Simulation summary

| crystal | system | method | remark | ⁷¹Ga QCC (C_Q) [MHz] | asymmetry parameter η of the electric field gradient tensor |
|---|---|---|---|---|---|
| a-InGaZnO4 (low density, 4.75 g/cc) | Ga atom (bonded to 4 O; 3.96 Å from the defect) at an O vacancy (charge +2; the missing O was bonded to 2 In and 1 Ga; nearest metals In at 1.9 Å, In at 2.5 Å, Ga at 2.7 Å, Ga at 3.4 Å and In at 3.8 Å) | DFT (r2SCAN) | such values missed their lab check; a learned potential made the glass | 13.2 | 0.70 |